surface reaction SiH3N(CH3)2(ad) → SiH2N(CH3)2(ad) + H(ad) on the Si termination of C54-TiSi2(111) in the presence of 5.9 preadsorbed I atoms per nm², 1.36 nm² cell by rev-vdW-DF2 (remark: this method missed its lab check on clean surfaces' barriers; the layer has a lower arrangement that the search missed; the saddle has no imaginary mode on a rigid slab; the surface itself rearranges; any barrier to entering the layer is left out) → saddle-point energy with respect to the gaseous reactant 0.24 eV